Simulation summary

When the reaction Hf(HCOO)4* → Hf vacancy + Hf(HCOO)4(g) at a top Hf atom (originally bonded to 6 F) on amorphous HfF4 (1.39 nm² surface cell) is calculated with RPBE//r²SCAN+rVV10 (remark: not checked against measurements; one site of one small amorphous model), the energy required for desorption of the etch product is 0.68 eV. We ran LDA on wurtzite AlN co-doped with 12.5% Mg and 12.5% Zr on the cation sublattice, with the dopants forming complete columns along the c axis (Al36Mg6Zr6N48 supercell, cell shape and volume relaxed to zero stress) and found that its ε_⊥^S (static, E ⊥ c) is 9.20 and its ε_zz (static, z ∥ c) at constant strain is 12.74. We ran r²SCAN+rVV10 on Lu+Ta co-substituted ZrO2 with the tetragonal P42/nmc structure (cation-site fractions: 3.12% Lu, 3.12% Ta) (cell and ions relaxed to zero stress, single Zr30LuTaO64 SQS cell) (remark: not checked against measurements) and found that its shortest axis of the pseudocubic unit cell is 5.081 angstrom, its length of the middle pseudocubic axis is 5.085 angstrom and its pseudocubic long-axis length is 5.203 angstrom. We ran r2SCAN on a Ga atom (bonded to 4 O; 3.27 Å from the defect) at an O vacancy holding one H (charge +1; as H on metal; the missing O was bonded to 3 In and 1 Ga; nearest metals In at 2.1 Å, In at 2.2 Å, Ga at 2.3 Å, In at 2.3 Å and Ga at 3.3 Å) in amorphous InGaZnO4 (remark: such values missed their lab check; a learned potential made the glass; the sign means little, as η is near 1) and found that its ⁷¹Ga quadrupolar coupling constant C_Q is -13.4 MHz and its electric-field-gradient (EFG) asymmetry η is 0.93.